Zr3SnO8 (space group R-3) / TPSS / hole mass (harmonic mean over directions) 3.178 m_e
Ag2SnCl6 (space group Fm-3m), on the lattice of K2SnCl6 / DFT-PBEsol (remark: doubtful) / hole mass (harmonic mean over directions) 1.524 m_e
TiNbNO3 (space group P21) / DFT-PBEsol (remark: doubtful) / hole mass (harmonic mean over directions) 1.138 m_e
Li2TaNbO6 (space group R-3), +1.5% uniaxial strain along [0001] / DFT-PBE / hole mass (harmonic mean over directions) 1.905 m_e / energy relative to the unstrained cell 1.567 meV/atom / uniaxial stress, positive in tension 3.271 GPa